DFT results

[r²SCAN] amorphous In-Ga-Zn oxide (In:Ga:Zn = 5:1:3), Zn atom (bonded to 3 O and 1 H; to 4 O without the defect; 1.65 Å from the defect) at an O vacancy holding one H (charge -1; as H on metal; the missing O was bonded to 1 Ga and 2 Zn; nearest metals Zn at 2.0 Å, Zn at 2.0 Å, Ga at 2.1 Å, In at 2.6 Å and Ga at 3.3 Å) (remark: such values missed their lab check; a learned potential made the glass; metals trap two of the electrons, and in HSE06 such forms are almost never as stable as charge +1): ⁶⁷Zn C_Q = 19.0 MHz, EFG asymmetry parameter η = 0.64
[HSE06] pair of adjacent S vacancies in the same atomic plane of a freestanding 2H-MoS2 monolayer (remark: such values missed their lab check): (-1/-2) double acceptor level above the valence band = 2.56 eV, (-1/-2) double acceptor level below the conduction band = -0.33 eV, Fermi-level position of the -1/-2 charge-state transition, with the vacuum level as zero = -3.82 eV
[r²SCAN+rVV10] amorphous SiBCN (hydrogen content 8 at.%, cell composition Si28B24N54C8H10), reaction B-C + NH3 → B-NH2 + H-C of one molecule with one B-C bond, at one 1.64 Å bond picked for a low transition state and for a low product, with the attacked B bonded to 1 N and 2 C, and the leaving C to 2 B and 2 Si at angles of 91°, 117° and 121° to the bond, at the transition state (remark: the glass is a bond-switching model): net Bader charge of the boron atom under attack = 2.12 e, Bader charge q(C) of the leaving atom = -2.51 e, Bader charge q of the N from the incoming molecule = -1.56 e, partial charge (Bader) on the transferred H = 0.44 e
[PBE0-D3(BJ)] gas-phase reaction BCl2(NEt2) → BCl2 + NEt2 (remark: not checked against measurements): reaction enthalpy for bond cleavage at 298 K = 503.3 kJ/mol, ΔS_rxn at 298 K and 1 bar = 199 J/(mol K)
[r²SCAN molecular dynamics] initially bare TiN(100), then modified (N replaced by O: 5.6 per nm²), recoil ejection of O from the surface, kick along the outward normal to the O atom, which has 5 O-Ti bonds to the surface and lies 0.16 Å below the highest atom, 0.71 nm² cell at 0 K, one trajectory after a recoil of 9.549 eV: peak pull-back force F_max(O) = 3.76 eV/Å, displacement of O along the outward surface normal at the maximum restoring force = 1.70 Å, polar ejection angle θ as the O clears the surface = 0 degrees, lateral kinetic energy of the O atom as it clears the surface = 0.00 eV, slab kinetic energy at the moment of O escape = 0.33 eV, Δr_max of the slab atoms as the ejected O comes clear = 0.17 Å
[r²SCAN+rVV10//rev-vdW-DF2] reaction MoH2Cp2(g) + 10 NH3(g) → Mo(s) + 10 HCN(g) + 16 H2(g) (remark: this method missed its lab check, putting depositions too far uphill): reaction energy from total electronic energies = 22.68 eV, Gibbs free energy change at 200 °C for gaseous reactants and products each at 1 bar = 9.47 eV, Gibbs free energy change at 300 °C for gaseous reactants and products each at 1 bar = 7.44 eV, Gibbs free energy change at 400 °C for gaseous reactants and products each at 1 bar = 5.38 eV
[r²SCAN+rVV10//rev-vdW-DF2] the reaction Si(CH3)2* → SiCH3* + CH3* on W(110) (remark: the same calculation in rev-vdW-DF2 missed its lab check): activation energy from the adsorbed reactant = 0.16 eV
[r²SCAN] low-density non-crystalline InGaZnO4 (mass density 4.75 g/cm³), O atom (of a hydroxyl; neighbours Zn at 2.05 Å (which has 4 O), In at 2.10 Å (5 O), Zn at 2.10 Å (4 O); H at 1.042 Å; 1.04 Å from the defect) at interstitial H (charge +1; as a hydroxyl; nearest metals Zn at 2.5 Å, In at 2.6 Å, Ga at 2.6 Å, Zn at 2.6 Å and Zn at 2.8 Å) (remark: such values missed their lab check; a learned potential made the glass; includes a lasting rearrangement of the glass): ¹⁷O quadrupole coupling constant (C_Q) = 3.62 MHz, EFG asymmetry parameter η = 0.49
[r²SCAN on r²SCAN+rVV10 geometries] glassy HfSiO4, one Ar atom, at one cell's bottleneck, in a ring of 2 Hf, 6 Si and 8 O atoms, centred 1.48 Å from the nearest atom of the undisturbed glass, closest contact Ar to O 2.48 Å (remark: not checked against measurements; a learned potential made the glass; bonds of the glass change): gas permeation barrier, taken as the maximum insertion energy along the easiest path through the glass with respect to the free gas = 1.64 eV, Ea for diffusion (highest transition state on the easiest route through the glass vs. the most stable site) = 1.74 eV
[optB86b-vdW on r²SCAN geometries] Nb2N (#162), silicon diffusion via vacancies, on Nb's site, paired with a vacancy of Nb (remark: not checked against measurements; activation energies built on it missed their lab check): migration energy for three-dimensional diffusion = 3.12 eV, highest saddle-point energy for solute jumps, relative to the most stable solute–vacancy pair = 2.96 eV
[r²SCAN ΔSCF on r²SCAN+rVV10 geometries] hydroxylated monoclinic HfO2(-111) surface (2.3 terminal OH/nm², 2.3 bridging OH/nm²), surface O atom (bonded to H and Hf, and to Al of the adsorbate; 0.1 Å above the adsorbate-free surface's top heavy atom) beside intact adsorbed AlCl3, coverage 0.76 per nm² (remark: its lab check passed, but had no case like this): O 1s XPS binding energy referred to the vacuum level of the surface before adsorption and calibrated to a single measured peak = 537.25 eV, O 1s CLS relative to the substrate component = 2.05 eV, O 1s XPS shift due to initial-state effects, measured from the substrate's own peak = 0.68 eV, O 1s core-level shift from the substrate line (final-state part only) = 1.37 eV
[PBEsol ΔSCF on r²SCAN+rVV10 geometries] dehydrated a-SiO2 (strained, exposed Si sites, 1.4 free OH nm⁻²), C atom (in C5HF6O2; bonded to 3 F and C; C-F 1.33 to 1.35 Å, C-C 1.55 Å) of reacted hexafluoroacetylacetone (enol) (split into C5HF6O2 (on Si) and H (on O)), coverage 0.69 per nm² (remark: its lab check passed, but had no case like this; one small patch, and a learned potential made the glass; the surface is metastable, as it has a lower form; other products may be lower): C 1s XPS binding energy referred to the vacuum level of the surface before adsorption and calibrated to a single measured peak = 297.76 eV
[RPBE//r²SCAN+rVV10] Al(110) slab, initially bare, with I surface coverage of 4.4 atoms per square nanometre, removal of one surface atom as Al(g), 0.90 nm² cell (remark: not checked against measurements; an upper bound): ΔE_rem (minimum over sites found, any ligands supplied by the surface) = 3.35 eV
[r²SCAN-D4/SMD//B3LYP-D4] aqueous cleavage of the Si-O bond of Si(C3H7)(OH)2-OSiH3 (a cluster model of a low-k film or a silane's monolayer) by water (helped by H3PO4), 3 further explicit waters, etchant at 1 mol/L, an alternative to the lowest path found, direct path with no adduct (remark: this method missed its lab check): Δ‡G at 25 °C (greatest increase from the reactants or any preceding local minimum) = 89.7 kJ/mol
[one-shot HSE06 on r²SCAN+rVV10 orbitals and geometries] a free-standing (110) film of 8 cation layers cut from monoclinic (P21/c) ZrO2, at +1.5% biaxial strain, bare (remark: not checked against measurements; the k-mesh can miss a band edge): average ionization potential of the two surfaces = 6.86 eV, electron affinity χ (two-surface average) = 1.52 eV, calculated energy gap (counting any surface states) = 5.34 eV
[ωB97M-V//r²SCAN+rVV10] HfF4 in the amorphous phase, reaction Hf(CH3)* + F* + CH4(g) → Hf(CH3)2* + HF(g) at a top Hf atom (originally bonded to 6 F), 1.39 nm² cell (remark: not checked against measurements; one site of one small amorphous model): reaction energy of the ligand's uptake = 2.40 eV
[r²SCAN+rVV10] zero-bias junction of w-Al0.67Sc0.33N(0001) with Ti-terminated TiN(111) on both sides, 12 cation planes thick, ordered alloy with zigzag chains of the rarer cation, rock-salt TiN strained to fit the film, abrupt single-domain model, planes counted from the interface that the polarization points away from (remark: not checked against measurements; the electrode is strained by up to 5.6%): mean cation Bader charge q_Bader in cation plane 7 = 2.23 e, mean cation Bader charge q_Bader in cation plane 8 = 2.23 e, mean cation Bader charge q_Bader in cation plane 9 = 2.23 e, mean cation Bader charge q_Bader in cation plane 10 = 2.23 e, mean cation Bader charge q_Bader in cation plane 11 = 2.22 e, mean cation Bader charge q_Bader in cation plane 12 = 1.75 e
[r²SCAN+rVV10] wurtzite GaN co-doped with Sr (12.5% of cation sites) and Ge (12.5% of cation sites), stress-free, one quasi-random Ga36Sr6Ge6N48 cell (remark: not checked against measurements): unit-cell dimension a = 3.271 Å, lattice parameter c = 5.292 Å
[r²SCAN+rVV10] wurtzite AlN co-doped with Be (25% of cation sites) and Ti (25% of cation sites), stress-free, one quasi-random Al24Be12Ti12N48 cell: V per cation = 20.16 Å3, c/a ratio = 1.531, ⟨u⟩ = 0.3940
[rev-vdW-DF2] Cl-covered Al3Ta(110) surface with Al termination (atomic Cl adlayer), 1.4 nm² cell (remark: the surface itself rearranges; at best metastable in rev-vdW-DF2; lies above a mixture of thinner and denser layers in rev-vdW-DF2; may be far too high, as forms that rebuild the surface were set aside): WF at 10.8 per nm² = 5.50 eV, q_Bader per adsorbate (average, 10.8 nm⁻²) = -0.81 e, WF at 11.5 per nm² = 5.49 eV, q_Bader per adsorbate (average, 11.5 nm⁻²) = -0.82 e
[TASK] Si vacancy near the interface of SiO2 on Si(001) under 1.5% biaxial tension, 2.1 Å into the Si from interface 1, at a site bonded to 4 Si (remark: one site in one model; the defect moves or rebonds away from this site; includes a wider rearrangement of the stack; a lower state of another sort isn't counted; the same calculation in HSE06 missed its lab check): defect level (0/-1) above EV of silicon = 0.50 eV
[r²SCAN-D4//ωB97X-D3(BJ)] dissociative electron capture by gaseous POF2 to give PF2 + O⁻ (remark: not checked against measurements): thermochemical threshold at 0 K = 3.83 eV
[RPBE at r²SCAN's lattice] zinc-blende AlAs (F-43m), O on As's site next to interstitial H, charge 0, Cs symmetry, local vibrational mode: the highest of 10 found about its light atoms, mainly a stretch of Al-H (remark: further local modes may be missing; rough, as the stretch pulls hard on its neighbours): harmonic vibrational frequency (64-site supercell, single k-point) = 1631 cm-1
[r²SCAN+rVV10] calcium-doped HfO2, monoclinic P21/c polymorph, 3.12% cation-site substitution, 1.56% of O sites vacant as compensation, clamped to the polar phase's (111) plane at -1% biaxial strain, in its own lowest orientation, one quasi-random Hf31CaO63 cell (remark: not checked against measurements; the monoclinic phase is strongly distorted): energy difference from the polar Pca2_1 film, E − E_film(Pca2_1) = 35.7 meV per formula unit
[r²SCAN-D4//ωB97X-D3(BJ)] product complex for the gas-phase ligand-exchange reaction PtF6 + AlCl3 → PtClF5 + AlCl2F, triplet (remark: not checked against measurements; strong spin-orbit coupling is left out): enthalpy relative to the separated reactants at 298 K = -229.2 kJ/mol
[PW6B95-D3(BJ)//ωB97X-D3(BJ)] the gas-phase abstraction Rh(acac)(cod) + H → Rh(CH3C(O)CHC(CH2)O)(cod) + H2, acac: acetylacetonate, cod: 1,5-cyclooctadiene (remark: the same calculation in ωB97M-V missed its lab check on activation energies): Δ‡H at 298 K (doublet PES, referenced to separated reactants) = 18.3 kJ/mol
[GGA-PBEsol] La- and Nb-codoped o-HfO2 (Pca2₁), La at 6.25% and Nb at 6.25% of the cation sublattice, stress-free, one quasi-random Hf28La2Nb2O64 cell (remark: not checked against measurements): unit-cell dimension a = 5.252 Å, b-axis length = 5.056 Å, lattice parameter c = 5.077 Å
[HSE06] bixbyite In2O3 (Ia-3), vacancy of O next to interstitial H, net spin 0 μB at charge +3 and 1 μB at charge +2 (remark: one charge is never the lowest (negative U); the pair isn't bound at some charges; such values missed their lab check): E_rel (q = +3, from the q = +2 geometry) = 0.51 eV, SHR in charge state +3, from the geometry of charge state +2 = 15, effective phonon energy at charge +3, +3/+2 configuration coordinate = 24 meV, effective phonon energy at charge +2, +3/+2 configuration coordinate = 15 meV
[PBE0-D3(BJ)/SMD//B3LYP-D4] aqueous-phase Si–O bond scission in the SiO2 cluster model Si(OSiH3)2F-OSiH3 by HF in the presence of acetic acid, 3 further explicit waters, etchant at 1 mol/L, its parts already together, associative path (remark: this method missed its lab check): ΔG(separated reactants → reactant complex) at 25 °C = 36.0 kJ/mol, ΔG‡(TS1) vs. separated reactants (Si–F formation, 25 °C) = 52.3 kJ/mol, Gibbs energy change from the separated reactants to the first intermediate (adduct) at 25 °C = 35.6 kJ/mol, Gibbs free energy of the second intermediate (adduct) relative to the separated reactants at 25 °C = 47.6 kJ/mol, ΔG of the product complex vs. separated reactants (25 °C) = 37.5 kJ/mol
[ωB97M-V//ωB97X-D3(BJ)] electron-induced fragmentation of a free Sr(O2CH)2 molecule into Sr(O2CH) + O2CH⁺ + 2e⁻ with the ion in a rearranged structure (remark: not checked against measurements): thermochemical threshold at 0 K = 13.18 eV
[r²SCAN] In-Ga-Zn oxide (amorphous, 1:1:2 metal atomic ratio), O atom (bonded to 1 In, 1 Ga and 1 Zn; 2.97 Å from the defect) at an O vacancy holding one H (charge +1; as H on metal; the missing O was bonded to 1 In, 1 Ga and 2 Zn; nearest metals Zn at 1.9 Å, Zn at 1.9 Å, In at 2.3 Å, Ga at 2.9 Å and Ga at 3.6 Å) (remark: not checked against measurements; a learned potential made the glass; without the cell's charged background, about 0.2 eV higher per unit of positive charge; with the core hole its sign may differ): ΔEB(O 1s, initial state) with respect to the pristine-film O average = -0.47 eV, initial-state contribution to the O 1s binding energy shift, referenced to the same atom with no defect present = 0.26 eV
[ωB97M-V/SMD//B3LYP-D4] second transition state in the aqueous oxidation of the Ge-Si bond of Ge(OSiH3)3-SiH3 (a cluster model of SiGe under its native oxide) by peracetic acid, 3 further explicit waters, etchant at 1 mol/L, multistep oxidation; at this point: Ge-Si breaks and H transfer: Ge-Si WBO (bond to leaving group) = 0.41, net atomic charge of the germanium centre from intrinsic atomic orbitals = 1.00 e, IAO-derived partial atomic charge on the Si being displaced = 0.83 e